According to r²SCAN+rVV10 shifted to the HSE06 gap, monoclinic (H<sub>3</sub>O)<sub>2</sub>SnCl<sub>6</sub>·8H<sub>2</sub>O [P2<sub>1</sub>/c, No. 14] has a refractive index at long wavelengths of 1.60, an electronic permittivity of 2.57, a refractive index at 589 nm of 1.62, a birefringence at long wavelengths of 0.015, a birefringence at 589 nm of 0.016 and a Abbe number of 44.

According to r²SCAN+rVV10 shifted to the HSE06 gap, CsNaMg2P2 [P4mm] has a refractive index at long wavelengths of 2.48, an electronic permittivity of 6.14, a refractive index at 589 nm of 2.86, a birefringence at long wavelengths of 0.020, a birefringence at 589 nm of 0.030 and an onset of direct absorption at 1 per μm of 1.93 eV.